Calculated properties

Q: What does HSE give for Ni3PdSi8 [Pm-3m, No. 221]?
A: The mean density of states in a window of roughly ±0.4 eV centred on EF is 0.207 states/eV per atom.

Q: What does AM05 give for In2B5N4As3 [Cm, No. 8]?
A: The mean density of states in a window of roughly ±0.4 eV centred on EF is 0.184 states/eV per atom.